r2SCAN+rVV10 run on freestanding HfO2 membrane with (111) faces and 5 cation layers, derived from the polar oIII polymorph (Pca2_1), 45 Å² surface cell with 1 × (3 O removed, 2 N substituted in) on each side, polar along [001] (remark: not checked against measurements) finished: mid-film polar displacement δz (cations relative to anions, z toward the positive face) = 0.065 Å
r2SCAN+rVV10 run on (101)-oriented alpha-cristobalite SiO2 with 4.9 Q3 Si-OH surface sites per nm², band of the umbrella of CH3 bonded to Si (3 modes per cell) at the reacting site after the step Hf-O-H* + SiMe3(NMe2) → Hf-O-SiMe3* + HNMe2 (earlier: HfCl4 binds at O-H and loses Cl as HCl, then H2O replaces the grafted group's Cl with OH, releasing HCl (three times)), 1.6 nm² per periodic cell (remark: such values missed their lab check in r2SCAN+rVV10; the product may have lower forms) finished: lower end of the band's harmonic frequency range = 1259 1/cm, max. harmonic freq. in the band = 1273 1/cm